Calculated properties

According to PET-OMat-S (machine-learned potential), Sc3RhGa3Si2 (scandium rhodium gallium silicide) (space group P-62m, #189) has an elastic tensor component C44 of 77.40 GPa, a Voigt-Reuss-Hill Poisson ratio ν_VRH of 0.259, a longitudinal acoustic velocity (polycrystalline average) of 5.807 km s⁻¹, a transverse elastic wave velocity in the polycrystal of 3.314 km s⁻¹ and a Debye temperature from elastic wave velocities of 425.0 K.
At the mBEEF level, the Ta-V-W compound Ta2VW3 (space group P4/mmm, #123) shows a near-Fermi-level density of states (DOS, window half-width ≈ 0.2 eV) of 0.762 states/eV per atom.
At the DFT (LDA) level, the (11-20) surface of GaB2P2Sb (space group P3m1) (7.2 Å film) shows an ionisation energy of 5.1 eV.
At the PET-MAD-S 1.6 (machine-learned potential) level, the (11-20) surface plane of MgCuS2 (magnesium copper sulfide) (space group P3m1, #156) (5.7-Å-thick slab) shows a surface energy of 0.6 J/m2.
At the r²SCANh level, KNa2Au3P2 (potassium sodium gold phosphide) (space group R-3m, #166) shows a calculated max. energy gap near E_F of 1.009 eV and a calculated energy gap between occupied and unoccupied states of 1.009 eV.
At the DFT-r2SCAN level, Mn substituting for Fe (site 2 of 2) in Fe3Pt4Cu (space group P4/mmm) (8.33% Mn) shows a near-Fermi-level density of states (DOS, window half-width ≈ 0.4 eV) of 0.597 states/eV per atom, a spin polarization ratio near the Fermi energy of -44.68 %, a M_tot per cell of 43.95 Bohr magnetons and a largest on-site spin moment of 3.857 Bohr magnetons.
At the DFT-r2SCAN level, YZrCu2Ga2 (space group P-6m2) shows an a-axis lattice constant of 4.250 Å, a lattice parameter c of 6.861 Å, a ρ of 6.912 g/cm3, an average nearest-neighbour interatomic distance of 2.625 Å and a minimum nearest-neighbour distance of 2.458 Å.
According to DFT-PBEsol, Sr2InAg4Ga3 (space group P-4m2) has a near-Fermi-level density of states (DOS, window half-width ≈ 0.4 eV) of 0.503 states/eV per atom.
According to DFT-HSE06, Rh2AgSi (rhodium silver silicide) (space group P4/mmm, #123) (remark: doubtful: it includes the strain energy of another functional's geometry) has a ΔH_f of -0.6 eV/atom.
At the HSEsol level, Fe incorporated on the Zn sublattice in ZnN6 (zinc nitride) (space group C2, #5) (1-in-4 replacement) shows a calculated energy gap between occupied and unoccupied states of 3.405 eV, a M_tot per cell of 4 Bohr magnetons and a largest on-site spin moment of 3.409 Bohr magnetons.
At the DFT-r2SCAN level, I incorporated on the Te sublattice (site 3 of 5) in MgHg3ZnTe5 (magnesium mercury zinc telluride) (space group Cm, #8) (1-in-15 replacement) shows a calculated energy gap between occupied and unoccupied states of 0.000 eV.
According to optB88-vdW, the (111) surface plane of Sr-Rh compound Sr2Rh (space group Fm-3m, #225) (8.3-Å-thick slab) has a near-Fermi-level density of states (DOS, window half-width ≈ 0.2 eV) of 0.967 states/eV per atom.
At the SevenNet-l3i5 (machine-learned potential) level, a neutral N vacancy defect in PbCuK2N6O12 (space group Fmmm, #69) (44-site supercell, all Δμ = 0 relative to the elemental phases) shows an E_form of 1.3 eV.
At the DFT-PBEsol level, the (11-20) surface of TiPdGe (space group P63mc) (8.4 Å film) shows a near-Fermi-level density of states (DOS, window half-width ≈ 0.2 eV) of 0.911 states/eV per atom.
At the DFT-r2SCAN level, the (11-20) surface plane of Co-Ni-Cu compound CoNiCu2 (space group P-6m2, #187) (6.2-Å-thick slab) shows a near-Fermi-level density of states (DOS, window half-width ≈ 0.2 eV) of 0.742 states/eV per atom, a spin polarization ratio near the Fermi energy of -58.77 % and a largest on-site spin moment of 2.101 Bohr magnetons.
According to vdW-DF2, BeCd2ZnS4 (beryllium cadmium zinc sulfide) (space group R3m, #160) has a directionally averaged hole effective mass (harmonic mean) of 0.441 m_0.
At the r²SCAN+D3(BJ) level, the (010) surface plane of Ba6O5F (space group C2/m, #12) (5.8-Å-thick slab) shows a near-Fermi-level density of states (DOS, window half-width ≈ 0.2 eV) of 0.349 states/eV per atom.
At the DFT-r2SCAN level, N substituting for O (site 3 of 3) in MgY2HfO6 (space group P21/c) (1 in 24) shows a M_tot per cell of 1 Bohr magnetons and a largest on-site spin moment of 0.707 Bohr magnetons.
At the DFT-HSE06 level, Cl substituting for Te in Pb3SeTe2 (space group Immm) (10% Cl) (remark: doubtful: the k-mesh, or the interpolation on it, may be too coarse) shows a calculated max. energy gap near E_F of 0.885 eV.
According to DFT-r2SCAN, neutral interstitial I in InPb2I5 (indium lead iodide) (space group Fmmm, #69) (supercell size: 32 atoms) has a calculated max. energy gap near E_F of 0.917 eV and a calculated energy gap between occupied and unoccupied states of 0.000 eV.
At the r²SCAN+D3(BJ) level, a sheet of Pd2PtTe3Se3 (space group R3, #146) (2 ML) shows a calculated band gap E_g of 0.0 eV.
According to DFT (LDA), InAgSbS4 (space group Imma, #74) has a near-Fermi-level density of states (DOS, window half-width ≈ 0.4 eV) of 0.322 states/eV per atom.
At the r²SCAN+SOC level, the (010) surface plane of Ba-Pd-Al compound BaPd2Al5 (space group Immm, #71) (11.0-Å-thick slab) shows a near-Fermi-level density of states (DOS, window half-width ≈ 0.2 eV) of 0.404 states/eV per atom.
According to DFT-HSE06, a neutral Nb-on-Bi antisite defect in Ba2BiNbO6 (barium bismuth niobium oxide) (space group I4/m, #87) (40-site supercell, all Δμ = 0 relative to the elemental phases) (remark: doubtful: it includes the strain energy of another functional's geometry) has an E_form of -2.7 eV.